At the r²SCAN+rVV10 level, ordered MgTe0.8S0.2 (space group No. 119) shows a VB1–VB2 splitting of 0.00 eV.
According to r2SCAN, Mn7GeN2 (space group No. 123) has a product of resistivity and electron mean free path along the least favourable axis of 18.2 ×10⁻¹⁶ Ω m² and a current spin polarization of -1 %.